{"compound": "Nb2Co3Zn", "space_group": "P63/mmc", "method": "r2SCAN", "niobium 4d occupation number per atom": 4.5, "band center ε_4d − EF of occupied Nb states [eV]": -2.10, "cobalt 3d occupation number per atom": 7.7, "band center ε_3d − EF of occupied Co states [eV]": -2.88, "zinc 3d occupation number per atom": 9.9, "band center ε_3d − EF of occupied Zn states [eV]": -7.50}
{"compound": "B3AsO6", "space_group": "C2/c, No. 15", "method": "HSE06", "calculated band gap [eV]": 5.71}
{"compound": "CaMg3SiN4", "space_group": "I4_1/a, No. 88", "method": "r2SCAN", "conduction-band density-of-states effective mass [m_e]": 0.36, "conduction-band effective DOS at 300 K [cm^-3]": 5.5e+18, "energy separation to the next conduction band [eV]": 0.54, "effective mass of holes [m_e]": 3.8, "valence band DOS mass [m_e]": 7.9, "hole effective density of states (Nv) at 300 K [cm^-3]": 5.6e+20}
{"compound": "Y4SbTe3", "space_group": "Pm-3m, No. 221", "method": "r2SCAN+rVV10", "band center ε_5s − EF of occupied Te states [eV]": -12.99, "tellurium 5p occupation number per atom": 4.5, "band center ε_5p − EF of occupied Te states [eV]": -4.69}
{"compound": "Ce3NiPt2InSn2", "space_group": "Amm2, No. 38", "system": "119Sn nuclear gamma resonance (NGR) spectrum", "method": "r2SCAN", "Sn isomer shift relative to CaSnO3 or SnO2 [mm/s]": 1.81, "tin quadrupole splitting Δ [mm/s]": -0.89, "EFG tensor eigenvalue Vzz for Sn [×10²¹ V/m²]": 9.65, "(Vxx − Vyy)/Vzz at the Sn site": 0.83}
{"compound": "LiAgThTe3", "space_group": "Cmcm", "method": "r2SCAN+rVV10", "nearest-neighbour bond length d(Ag–Te) [Å]": 2.77, "nearest-neighbour bond length d(Th–Te) [Å]": 3.13, "nearest-neighbour bond length d(Li–Te) [Å]": 3.14}
{"compound": "Ti2V2Mo3", "space_group": "C2/m", "method": "r2SCAN", "V quadrupolar coupling constant CQ (absolute value) [MHz]": 1.21, "highest nuclear quadrupole resonance frequency of vanadium [MHz]": 0.232}
{"compound": "Sr5Ge3", "space_group": "I4/mcm", "method": "r2SCAN", "ρλ product along the least favorable axis [×10⁻¹⁶ Ω m²]": 491}